Simulation summary

transition-state theory on r2SCAN+rVV10 predicts that the reaction C2F3O2* + H* → CF3COOH at a full inhibitor layer of CF3COOH (bound by CF3COOH + NH2* → C2O2F3* + NH3; 3.4 per nm²) on amorphous Si3N4 with 4.3 NH2 and 4.3 NH per nm² (1.16 nm² cell) (remark: this method missed its lab check on layers' densities and losses; its edge-sharing tetrahedra may be unusually reactive; no saddle was found; one patch of a glass that a learned potential made; the loss may only thin the layer; the slab has a lower form; with estimated vibrations) has a log10 of the net rate per site in s⁻¹ at 150 °C, ignoring competing reactions of -27.5, a log10 of the net rate per site in s⁻¹ at 250 °C, ignoring competing reactions of -18.8, a log10 of the net rate per site in s⁻¹ at 350 °C, ignoring competing reactions of -13.0 and a log10 of the net rate per site in s⁻¹ at 450 °C, ignoring competing reactions of -8.8. transition-state theory on r2SCAN+rVV10 gives the reaction [C4H9O3P]H* + MoF6 → [C4H9O3P]MoF5* + HF at a full inhibitor layer of butylphosphonic acid (bound by BuPO3H2 → PC4H10O3* + ½ H2; 5.6 per nm²), less one molecule per cell, on pristine (100) surface of TiN (10 Pa gas pressure, 1.78 nm² cell) (remark: not checked against measurements; from a constrained structure, not a true saddle; other bonds change too; the adsorbed precursor is ionized, so this holds only at about one per cell; the top may be a constrained point on the way into the layer; with estimated vibrations) a log10 of the net rate per site in s⁻¹ at 250 °C, ignoring competing reactions of 4.2, a log10 of the net rate per site in s⁻¹ at 400 °C, ignoring competing reactions of 4.1 and a log10 of the net rate per site in s⁻¹ at 550 °C, ignoring competing reactions of 4.1. transition-state theory on r2SCAN+rVV10 predicts that the reaction O-[C4H12NSi]* + AlMe2(OiPr) → O-AlMe(OiPr)* + [C4H12NSi]Me (AlMe2(OiPr) = isopropoxodimethylaluminium) at a full inhibitor layer of bis(dimethylamino)dimethylsilane (bound by SiMe2(NMe2)2 + H* → SiC4H12N* + C2H7N; 2.1 per nm²), less one molecule per cell, on amorphous SiO₂ film surface with an areal OH density of 4.1/nm² (10 Pa gas pressure, 1.45 nm² cell) (remark: not checked against measurements; one patch of a glass that a learned potential made; the reference layer relaxed to a lower form; the slab has a lower form; with estimated vibrations) has a log10 of the net rate per site in s⁻¹ at 150 °C, ignoring competing reactions of -14.7, a log10 of the net rate per site in s⁻¹ at 250 °C, ignoring competing reactions of -9.6 and a log10 of the net rate per site in s⁻¹ at 350 °C, ignoring competing reactions of -8.1. transition-state theory on optB88-vdW//r2SCAN+rVV10 predicts that the reaction Ru(EtCp)2 → C14H17Ru* + H* (by C-H scission; Ru(EtCp)2 = bis(ethylcyclopentadienyl)ruthenium) at a full inhibitor layer of trichloro(propyl)silane (bound by Si(nPr)Cl3 → SiC3H7Cl2* + Cl*; 2.0 per nm²) on clean copper (111) surface (10 Pa gas pressure, 1.48 nm² cell) (remark: not checked against measurements; an unconfirmed saddle; assumes that the H is carried off; the inhibitors move aside, over an unknown barrier; with estimated vibrations) has a log10 of the net rate per site in s⁻¹ at 150 °C, ignoring competing reactions of -3.5, a log10 of the net rate per site in s⁻¹ at 250 °C, ignoring competing reactions of -2.9 and a log10 of the net rate per site in s⁻¹ at 350 °C, ignoring competing reactions of -2.5. transition-state theory on r2SCAN+rVV10 gives the reaction [C6H13S]* + Ru(tmm)(CO)3 → [C6H13S]Ru(tmm)(CO)2* + CO (Ru(tmm)(CO)3 = tricarbonyl(trimethylenemethane)ruthenium) at a full inhibitor layer of hexanethiol (bound by HexSH → C6H13S* + ½ H2; 5.7 per nm²), less one molecule per cell, on clean ruthenium (0001) surface (10 Pa gas pressure, 1.57 nm² cell) (remark: not checked against measurements; from a constrained structure, not a true saddle; the final products' energy is unknown; with estimated vibrations) a log10 of the net rate per site in s⁻¹ at 150 °C, ignoring competing reactions of -23.5, a log10 of the net rate per site in s⁻¹ at 250 °C, ignoring competing reactions of -19.2 and a log10 of the net rate per site in s⁻¹ at 350 °C, ignoring competing reactions of -16.3. transition-state theory on HSE06-D3(BJ)//r2SCAN+rVV10 predicts that the reaction Mo(CO)6 → Mo(CO)5* + CO at a full inhibitor layer of trichloro(propyl)silane (bound by Si(nPr)Cl3 + H* → SiC3H7Cl2* + HCl; 2.7 per nm²) on amorphous Al₂O₃ film surface with an areal OH density of 7.2/nm² (10 Pa gas pressure, 1.11 nm² cell) (remark: not checked against measurements; a higher saddle may lie on the way; one patch of a glass that a learned potential made; the slab has a lower form; with estimated vibrations) has a log10 of the net rate per site in s⁻¹ at 150 °C, ignoring competing reactions of -36.4, a log10 of the net rate per site in s⁻¹ at 250 °C, ignoring competing reactions of -29.5 and a log10 of the net rate per site in s⁻¹ at 350 °C, ignoring competing reactions of -24.8. transition-state theory on r2SCAN+rVV10 gives the reaction Ru(dmbd)(CO)3 → Ru(dmbd)(CO)2* + CO (Ru(dmbd)(CO)3 = tricarbonyl(2,3-dimethylbutadiene)ruthenium) on amorphous MoO3 with 4.1 OH per nm² (a model of molybdenum's native oxide) (1.46 nm² cell, gas at 10 Pa) (remark: this method missed its lab check on sticking probabilities; an approximate top, which may be no true saddle; an electron probably moves on adsorption; its electronic state is in doubt; one patch of a glass that a learned potential made) a log10 of the net rate per site in s⁻¹ at 150 °C, ignoring competing reactions of -2.5, a log10 of the net rate per site in s⁻¹ at 250 °C, ignoring competing reactions of -2.3, a log10 of the net rate per site in s⁻¹ at 350 °C, ignoring competing reactions of -2.1 and a log10 of the net rate per site in s⁻¹ at 450 °C, ignoring competing reactions of -2.0. transition-state theory on r2SCAN+rVV10 gives the reaction aniline → NHPh* + H* (by N-H scission, opening one of the surface's Si-Ge bonds) on Si₀.₅Ge₀.₅(100)-(2×1):H (1 H per dimer atom) (10 Pa gas pressure, 1.22 nm² cell) (remark: this method missed its lab check on sticking probabilities; one random arrangement of the alloy; the product can fall back, so it assumes a further step that takes 1 s) a log10 of the net rate per site in s⁻¹ at 150 °C, ignoring competing reactions of -8.0, a log10 of the net rate per site in s⁻¹ at 250 °C, ignoring competing reactions of -8.4, a log10 of the net rate per site in s⁻¹ at 350 °C, ignoring competing reactions of -9.2 and a log10 of the net rate per site in s⁻¹ at 450 °C, ignoring competing reactions of -9.8.